Calculated properties

Formula & Space group & Method & Bulk modulus B [GPa] \\
\hline
La$_{2}$LuO$_{6}$Y & R3, rhombohedral & MACE-MPA-0 (machine-learned potential) & 119 \\
Cu$_{2}$PdY$_{3}$ & P4/mmm, tetragonal & PET-OMat-S (machine-learned potential) & 73 \\
Sn6Si3Ge & Imm2 & PET-OMAD-S (machine-learned potential) & 52 \\
FeCo3Pd2 & P-3m1 & PBEsol & 211 \\
ordered Ga$_{2}$Se$_{1.5}$S$_{0.5}$Te & Cm, monoclinic & PET-MAD-S 1.6 (machine-learned potential) & 27 \\
Hf$_{2}$Rh$_{3}$TaZn$_{6}$ & Cmm2, orthorhombic & PET-MAD-S 1.6 (machine-learned potential) & 128 \\
CoNi$_{2}$ & C2/c, monoclinic & MEAM (force field) & 199 \\
CoNiSnSb & Pmma & SevenNet-0 (machine-learned potential) & 123 \\
Bi$_{2}$GaHf$_{6}$ & P-62m, hexagonal & PBEsol & 118 \\
ordered Ga$_{0.5}$Al$_{0.5}$P$_{0.25}$Sb$_{0.5}$As$_{0.25}$ & Pmm2, orthorhombic & GAM & 52 \\
HgSeTe$_{2}$Zn$_{2}$ & Cm, monoclinic & PBEsol & 50 \\
Hg2Mo2NiIr3 & I4mm & PET-OMat-S (machine-learned potential) & 190 \\